First-principles data

1. bare Al(111), C atom (bonded to 3 H and C; one of 2 alike) of intact adsorbed ZnEt2, coverage 0.91 per nm²: RPBE ΔSCF on r2SCAN+rVV10 geometries (remark: not checked against measurements; at best metastable, as a reacted form is lower) C 1s BE shift referenced to C with 3 H and one C as bonded neighbours in diethyl zinc vapour, after addition of the adsorbate-free substrate's work function -1.82 eV
2. layered hexagonal Al₀.₆₇Sc₀.₃₃N doped with 50 cat% Ga, held flat, stress-free, one quasi-random Ga24Sc16Al8N48 cell: r2SCAN meta-GGA (remark: the same calculation in HSE06 missed its lab check) calculated band gap (counting any defect levels) 2.2 eV
3. dissociation of ReOF₂ into ReF₂ and O in the gas phase: PBE0-D3(BJ)//ωB97X-D3(BJ) (remark: not checked against measurements) BDE at 0 K 6.56 eV
4. low-density a-InGaZnO₄ model with ρ = 4.75 g·cm⁻³, Zn atom (bonded to 4 O; 3.48 Å from the defect) at an O vacancy (charge 0; the missing O was bonded to 3 In and 1 Ga; nearest metals In at 2.0 Å, Ga at 2.0 Å, In at 2.2 Å, In at 2.5 Å and Zn at 3.5 Å): HSE06 on r2SCAN geometries (remark: such values missed their lab check; a learned potential made the glass) QCC C_Q for Zn-67 -16.8 MHz
5. gas-phase reaction Al(C2H5)2(CH3O) → AlH(C2H5)2 + HCHO: RPBE//PBE0-D3(BJ) (remark: not checked against measurements) enthalpy change for the reaction at 298 K 189.1 kJ/mol
6. oxygen vacancy (V_O) close to the interface between amorphous SiO₂ and amorphous InGaZnO₄ (model 2), 5.2 Å into the amorphous InGaZnO4 from interface 1, at a site bonded to 1 Ga + 1 In + 2 Zn: HISS (remark: one site in one model; a metastable level in HSE06; the glass itself may hold the carrier; not converged with the cell's size; the same calculation in HSE06 missed its lab check) +1/0 trap level above the valence band edge of amorphous InGaZnO₄ 2.66 eV
7. a parallel bilayer of MoS2 sliding from AbA BcB to AbA CaC stacking, under a vertical pressure of 8 GPa, sites lettered from the bottom, anions in capitals: DFT-LDA (remark: not checked against measurements) in-plane lattice constant held at the single-layer value 3.120 angstrom, change in electrostatic potential difference across the slab (vacuum above minus vacuum below) 334.2 mV, switchable 2D sheet polarization (half the size of the change in dipole per area normal to the plane) 1.480 pC/m, barrier height along the sliding path 69.30 meV per unit cell, E_barrier/A for interlayer sliding 8.218 meV/Å², peak interlayer shear stress τ_max 2280 MPa
8. gas-phase dissociation GaCl2(OiPr)⁺ → GaCl2 + OiPr⁺ (rearranged): ωB97M-V//ωB97X-D3(BJ) (remark: not checked against measurements; the ion is at best metastable) dissociation energy at 0 K -0.38 eV
9. m-HfO₂, complex of the O vacancy and La at the Hf position (V_O–La_Hf), charge +2, spin 1/2, on the O site with 3 Hf at a mean 2.08 Å, about C1 symmetry: HSE06 hybrid DFT total hafnium spin population -0.04 electrons, total lanthanum spin population 0.00 electrons, total oxygen spin population 1.04 electrons
10. hydroxylated α-cristobalite SiO₂(101) (single silanols, 4.9 OH/nm²), surface O atom (bonded to Si, and to Hf of the adsorbate; level with the adsorbate-free surface's top heavy atom; one of 2 alike) beside the adsorbed product of the step O-H* + O-HfCl3* → (O)2HfCl2* + HCl (earlier: HfCl4 binds at O-H and loses Cl as HCl), coverage 0.61 per nm²: HSE06 ΔSCF on r2SCAN+rVV10 geometries (remark: its lab check passed, but had no case like this; the product may have lower forms) O 1s core ionization energy (relative to the vacuum level of the surface with no adsorbate, calibrated using one experimental peak) 537.53 eV, ΔBE(O 1s) vs. the substrate peak -0.42 eV
11. N solute atom at the Σ3 (111) symmetric tilt grain boundary about [1-10] in fcc Ir, most stable site, one solute atom per 0.77 nm²: r2SCAN meta-GGA nearest Ir neighbor distance of the N solute 1.90 angstrom, N solute charge from Bader analysis -0.93 e, Voronoi atomic volume of segregated N 10.3 Å³
12. bare NiSi(010), in the setting Pnma, whose b is the shortest axis, C atom (bonded to 3 H and C; one of 3 alike) of intact adsorbed GaEt3, coverage 0.89 per nm²: PBEsol ΔSCF on r2SCAN+rVV10 geometries (remark: its lab check passed, but had no case like this; the thin slab distorts; the surface is metastable, as it has a lower form; partly dissociated, with a bond stretched by over 18%; at best metastable, as a reacted form is lower) Fermi-referenced C 1s XPS binding energy calibrated to a single measured peak 284.13 eV
13. perovskite (SrTiO₃)_8 containing 4 substitutional Ca at Sr positions, one quasi-random cell, (001) film clamped to the lattice of SrVO3, space group Pm, pseudocubic axes a ≤ b: PBEsol on r2SCAN+rVV10 geometries (remark: not checked against measurements; for one orientation of the dopants) ⟨Z*aa⟩ of Sr 2.52 e, average Born dynamical charge of Sr along b 2.48 e, avg. Sr Born effective charge (BEC, cc component) 2.59 e, ⟨Z*aa⟩ of Ca 2.48 e, average Born dynamical charge of Ca along b 2.61 e, avg. Ca Born effective charge (BEC, cc component) 2.48 e
14. alpha-Al₂O₃, C at the O position (C_O), charge 0, C2 symmetry, local vibrational mode: the only one: HSE06 at r2SCAN's lattice (remark: its lab check passed, but had no case like this; may lie within the host's longitudinal optical band) harmonic wavenumber 907 cm⁻¹
15. Ca₂MgPd₂ (Immm): r2SCAN with spin–orbit coupling + Boltzmann transport (remark: the same calculation in r2SCAN missed its lab check) electron-phonon resistivity at 673 K along [100] 14.2 μΩ-cm, electrical resistivity due to phonon scattering at 673 K, current along b 17.0 μΩ-cm, phonon-limited electrical resistivity along c at 673 K 21.0 μΩ-cm, average electrical resistivity over crystal directions at 673 K, phonon scattering only 17.0 μΩ-cm
16. aqueous-phase oxidation of Ge(OH)₂F-SiH₃ (a cluster representing SiGe) at the Ge-Si bond by the HO₂⁻ ion, 3 further explicit waters, etchant at 1 mol/L, multistep oxidation: ωB97M-V/SMD//B3LYP-D4 (remark: this method missed its lab check) electronic energy of the fourth transition state relative to the separated reactants (Si-O forms and 2 H transfers) -88.2 kJ/mol, electronic energy of the fourth intermediate relative to the separated reactants (with the bond broken and nothing in its place) -129.6 kJ/mol, electronic energy of the fifth transition state relative to the separated reactants (Si-O breaks and H transfer) -117.9 kJ/mol, electronic energy of the fifth intermediate relative to the separated reactants (with the bond broken and nothing in its place) -164.6 kJ/mol, electronic energy of the sixth transition state relative to the separated reactants (Ge-O forms, O-O breaks and H transfer) -71.4 kJ/mol, E_elec(PC) rel. to isolated reactants -566.6 kJ/mol